{"formula": "C₂H₄ bound to the Si-terminated (210) face of TiSi (unit cell with b < c < a)", "xc": "r2SCAN+rVV10//rev-vdW-DF2", "remark": "the same calculation in rev-vdW-DF2 missed its lab check", "ΔE_ads (negative for stable adsorption) [eV]": -0.85, "ΔE_form (ref. CH₄(g) and H₂(g)) [eV]": 1.77}
{"formula": "BF₃/α-cristobalite SiO₂(101), surface groups: 2.4 OSiMe3 nm⁻² + 2.4 OH nm⁻²", "case": "molecularly adsorbed at 0.61 per nm²", "xc": "ωB97M-V//r2SCAN+rVV10", "remark": "not checked against measurements; distant slab atoms move, so it may depend on the cell's size; one of several forms of this termination", "binding energy to the surface (negative if bound) [eV]": -0.60}
{"formula": "Al(C₂H₅)₂F adsorbate on γ-phase TiAl(110) with Al termination", "xc": "r2SCAN+rVV10//rev-vdW-DF2", "remark": "the same calculation in rev-vdW-DF2 missed its lab check; the slab's lower magnetic state isn't used", "ΔE_ads (negative for stable adsorption) [eV]": -1.86, "formation energy relative to Al(s), CH₄(g), HF(g) and H₂(g) [eV]": -0.04}
{"formula": "adsorbed H₂S on amorphous HfO₂ at an OH coverage of 6.7 groups per nm²", "case": "molecularly adsorbed at 0.84 per nm²", "xc": "rev-vdW-DF2//r2SCAN+rVV10", "remark": "not checked against measurements; one small patch, and a learned potential made the glass", "binding energy to the surface (negative if bound) [eV]": -0.55}
{"formula": "HexSH adsorbed on β-Si3N4(0001) with 6.0 F and 6.0 NH per nm²", "case": "molecularly adsorbed at 0.67 per nm²", "xc": "HSE06-D3//r2SCAN+rVV10", "remark": "not checked against measurements", "binding energy to the surface (negative if bound) [eV]": -0.72}
{"formula": "CO adsorbate on Ru(101̄1)", "xc": "optB88-vdW//rev-vdW-DF2", "remark": "the same calculation in rev-vdW-DF2 missed its lab check", "ΔE_ads (negative for stable adsorption) [eV]": -2.07, "energy of formation from CH₄(g), H₂O(g) and H₂(g) [eV]": 0.57}
{"formula": "HCHO adsorption complex on Si₀.₅Ge₀.₅(100)-(2x1) at an hydrogen coverage of one atom per dimer atom", "case": "molecularly adsorbed at 0.82 per nm²", "xc": "HSE06-D3//r2SCAN+rVV10", "remark": "not checked against measurements; one random arrangement of the alloy; at best metastable, as a reacted form is lower in r2SCAN+rVV10", "binding energy to the surface (negative if bound) [eV]": -0.26}
{"formula": "SiH3(NEt2) adsorbed on Si(100)-(2×1), with one Cl on each dimer atom", "case": "molecularly adsorbed at 0.85 per nm²", "xc": "RPBE-D3//r2SCAN+rVV10", "remark": "not checked against measurements", "binding energy to the surface (negative if bound) [eV]": -0.36}